Calculations on AlH3 adsorbed on Al/Ru-terminated RuAl(110) with rev-vdW-DF2 yield a zero-point energy change on adsorption of 0.05 eV, a net Bader charge on the adsorbate of 0.56 e, a work function change on adsorption (one adsorbate per 1.01 nm²) of 0.11 eV and a highest harmonic wavenumber of the adsorbate of 1896 cm-1.

Calculations on cyclo-C(CHCHO)CHCHCHCH adsorbed on Rh(100) with rev-vdW-DF2 yield a zero-point energy change on adsorption of -0.01 eV, a net Bader charge on the adsorbate of -0.57 e, a work function change on adsorption (one adsorbate per 1.16 nm²) of -0.73 eV and a highest harmonic wavenumber of the adsorbate of 3103 cm-1.

With rev-vdW-DF2, we obtain for Al(N(CH3)2)2(EtCp) adsorbed on Al-terminated Ni2Al3(10-11) (remark: an adsorbate's ring lies on the surface, and has nearly left its metal) a zero-point energy change on adsorption of 0.02 eV, a work function change on adsorption (one adsorbate per 1.93 nm²) of -0.74 eV and a highest harmonic wavenumber of the adsorbate of 3063 cm-1.

Calculations on PF₃ surface species on a Mo₅Si₃(110) slab with silicon termination with rev-vdW-DF2 yield a zero-point energy change on adsorption of 0.05 eV, a net Bader charge on the adsorbate of -0.24 e, a work function change on adsorption (one adsorbate per 1.01 nm²) of 0.16 eV and a highest harmonic wavenumber of the adsorbate of 803 cm-1.